Calculated properties

Within rVV10, GaAlBN3 in Amm2 is found to have a conduction-band effective mass of 0.34 mₑ. RbKMg2F6 in P4/mmm was studied in DFT-PBEsol, where its conduction-band effective mass equals 0.48 mₑ. Within DFT-PBE, ordered Sn0.5Si0.5O2 in C2 (biaxially strained by -1.2% in the (010) plane) is found to have a conduction-band effective mass of 0.64 mₑ. zincblende GaN (biaxially strained by +3% in the (110) plane) was studied in DFT (LDA), where its conduction-band effective mass equals 0.14 mₑ. When unstrained GaN (zincblende, F-43m) is measured, the electron mass is 0.15 m_e. Within DFT (LDA), K2Na2H4SeS3 in Cm (under +2.25% shear between [100] and [010]) is found to have a conduction-band effective mass of 0.32 mₑ. Within DFT-r2SCAN, ordered Cd0.5Zn0.5Te in P3m1 (biaxially strained by +1.6% in the (0001) plane) is found to have a conduction-band effective mass of 0.11 mₑ. eskolaite (Cr2O3) was studied in DFT-r2SCAN, where its conduction-band effective mass equals 2.43 mₑ. YGaAlN3 in Cm (+3% [100] uniaxial strain) was studied in DFT-PBEsol, where its conduction-band effective mass equals 0.66 mₑ. Within DFT-PBEsol, NaMgBO3 in C2/c (+1% uniaxial strain along [100]) is found to have a conduction-band effective mass of 0.46 mₑ. Within DFT-PBE, α-quartz GeO2 in P3121 is found to have a conduction-band effective mass of 0.42 mₑ. Within DFT-PBEsol, ordered Sn0.5Ge0.5N in Ima2 is found to have a conduction-band effective mass of 0.26 mₑ. W2SSeTe2 in P3m1 (biaxially strained by -1.5% in the (0001) plane) was studied in r²SCAN+D3(BJ), where its conduction-band effective mass equals 0.52 mₑ. Within DFT-PBE, SnSi6C7 in I-4m2 (biaxially strained by +1% in the (001) plane) is found to have a conduction-band effective mass of 0.38 mₑ. A sheet of AgP2BiSe6 (-1.5% biaxial strain in its plane) was studied in DFT-PBE, where its conduction-band effective mass equals 0.20 mₑ. SrMgF4 in P4/nmm was studied in vdW-DF-cx, where its conduction-band effective mass equals 0.53 mₑ. Within DFT-PBE, Al2GeSiO7 in Cm (biaxially strained by +0.5% in the (001) plane) is found to have a conduction-band effective mass of 0.44 mₑ. TiSiC2 in P63mc (-4.5% [1-100] uniaxial strain) was studied in PW91, where its conduction-band effective mass equals 0.39 mₑ. Within DFT-PBEsol, Al4P2AsSb in Cm (remark: doubtful) is found to have a conduction-band effective mass of 0.32 mₑ. normal spinel Mg2TiO4 in Fd-3m was studied in rev-vdW-DF2 (remark: doubtful), where its conduction-band effective mass equals 2.78 mₑ. Within DFT-r2SCAN, marcasite-type RuP2 (+2% [100] uniaxial strain) is found to have a conduction-band effective mass of 0.62 mₑ. NaLiNb2O6 in R3 was studied in mBJ, where its conduction-band effective mass equals 1.78 mₑ. WSeTe in P-6m2 was studied in vdW-DF-cx, where its conduction-band effective mass equals 0.48 mₑ. MgCdW2O8 in P2 (+1.2% uniaxial strain along [001]) was studied in DFT-PBEsol, where its conduction-band effective mass equals 2.53 mₑ. Ge2Sc2Te5 in P-3m1 was studied in DFT-r2SCAN (remark: doubtful), where its conduction-band effective mass equals 0.58 mₑ. Within DFT-r2SCAN, ordered Cd0.25Zn0.75Se in Amm2 is found to have a conduction-band effective mass of 0.11 mₑ. Within DFT-r2SCAN, ordered Ge0.75Si0.25O2 in C2 (+2% biaxial (001) strain at constant perpendicular cell length) is found to have a conduction-band effective mass of 0.50 mₑ. Within r²SCAN+D3(BJ), ordered AlP0.25As0.75 in Pmm2 (biaxially strained by +3% in the (001) plane) is found to have a conduction-band effective mass of 0.35 mₑ. Within DFT-PBEsol, SnSi2O6 in C2 (biaxially strained by -1.5% in the (001) plane) is found to have a conduction-band effective mass of 0.55 mₑ. Hf2TiS6 in C2/m (+1% biaxial strain in the (001) plane) was studied in LAK (remark: doubtful), where its conduction-band effective mass equals 0.89 mₑ. Nb2S5 in Pmmn was studied in AM05, where its conduction-band effective mass equals 0.42 mₑ. Within PBEsol+D3(BJ), CdIn2Se2Te2 in C2 is found to have a conduction-band effective mass of 0.08 mₑ. PbSnCl4 in P4/nmm was studied in r²SCAN+rVV10, where its conduction-band effective mass equals 0.37 mₑ.